DFT results

the francium copper silver antimonide Fr3CuAg2Sb2 (space group C2/m) was studied in PBEsol, where its polycrystalline transverse sound velocity equals 0.953 km s⁻¹ and its elastic-constant Debye temperature T_D equals 96.41 K. Within N12, AsCa2H (001) (space group P4/nmm) (8.1 Å film) is found to have a surface formation energy of 0.5 J/m^2.